* GaCoLa2O6 (R-3, No. 148): r2SCAN+U mean phonon frequency (La) 134 cm-1, mean phonon frequency (Co) 335 cm-1, mean phonon frequency (Ga) 244 cm-1, mean phonon frequency (O) 409 cm-1
* orthorhombic calcium stannate: r²SCAN mean phonon frequency (Ca) 216 cm-1, mean phonon frequency (Sn) 218 cm-1, mean phonon frequency (O) 418 cm-1